Simulation summary

formula  system  functional  remark  reaction free energy at 25 °C [kJ/mol]
the aqueous reaction CH3COOH + Si(NH2)3(NHSiH3) → Si(NH2)3(OC(O)(CH3)) + SiH3(NH2)  undissociated molecules at 1 mol/L in pure water, no explicit solvent  r2SCAN-D4/SMD//B3LYP-D4  checked against only a few measurements  -27.8
aqueous reaction with reactants CH3C(O)OOH and GeH2(SiH3)2 and products CH3COOH and GeH2(SiH3)(OSiH3)  1 M undissociated species in pure water, implicit solvent only  LC-ωPBE-D3(BJ)/SMD//B3LYP-D4  checked against only a few measurements  -416.1